First-principles data

| crystal | system | functional | remark | quadrupole coupling C_Q of ²H [MHz] | field-gradient asymmetry η |
|---|---|---|---|---|---|
| InGaZnO4 in a low-density amorphous state at 4.75 g/cm³ | H atom (neighbours In at 1.71 Å (which has 3 O); nearest O at 2.70 and 3.15 Å) at interstitial H (charge -1; as H on metal; nearest metals In at 1.7 Å, Zn at 2.8 Å, Ga at 3.6 Å and Ga at 3.8 Å) | HSE06 on r2SCAN geometries | such values missed their lab check, which had only other elements; a learned potential made the glass; usually not the lowest form at this charge | 0.066 | 0.02 |